First-principles data

GFN1-xTB (tight binding) predicts that SnSi5C6 in R3 (-1.5% uniaxial strain along [1-100]) has a V/N of 11.5 A^3/atom. PBE predicts that Zr3NbN4 in Imma has a V/N of 11.8 A^3/atom.